First-principles data

r2SCAN on HSE06 geometries predicts that a pair made of La replacing Hf and Zr replacing Hf (La_Hf–Zr_Hf) in baddeleyite-type hafnium(IV) oxide (Q = +1, S = 1, ~C1) has a sum of Hf atomic spin populations of -0.04 electrons, a sum of La atomic spin populations of 0.04 electrons, a sum of O atomic spin populations of 2.03 electrons and a sum of Zr atomic spin populations of -0.02 electrons.
r2SCAN on HSE06 geometries gives P on Si's site next to Y on Hf's site in HfSiO4 (space group I41/amd) (charge +1, spin 1/2, about Cs symmetry) a sum of Hf atomic spin populations of -0.03 electrons, a sum of O atomic spin populations of 1.05 electrons, a sum of P atomic spin populations of 0.00 electrons, a sum of Si atomic spin populations of -0.03 electrons and a sum of Y atomic spin populations of 0.00 electrons.